DFT results

La4Sb2PN2 (No. 12) by r2SCAN+rVV10 -> plasma frequency 1.83 eV, RMS Fermi velocity 3.65 ×10⁵ m/s, ρλ 63.9 ×10⁻¹⁶ Ω m², ħω_p,min 0.75 eV, maximum plasma energy ħω_p 2.81 eV, resistivity–mean free path product along the best axis 36.2 ×10⁻¹⁶ Ω m²
BaAu2Ge2 (I4/mmm) by r2SCAN meta-GGA -> plasma frequency 5.85 eV, RMS Fermi velocity 8.37 ×10⁵ m/s, ρλ 12.5 ×10⁻¹⁶ Ω m², ħω_p,min 3.88 eV, maximum plasma energy ħω_p 6.63 eV, resistivity–mean free path product along the best axis 9.99 ×10⁻¹⁶ Ω m²